LAK on r²SCAN geometries gives an In atom (bonded to 5 O; to 6 O without the defect; 2.38 Å from the defect) at an O vacancy (charge +2; the missing O was bonded to 2 In and 2 Zn; nearest metals Zn at 2.1 Å, In at 2.4 Å, Zn at 2.5 Å, In at 2.7 Å and In at 3.2 Å) in amorphous In-Zn-O with In:Zn = 2:1 (remark: such values missed their lab check, which had only other elements; a learned potential made the glass) a nuclear quadrupole interaction constant C_Q(¹¹⁵In) of -288 MHz.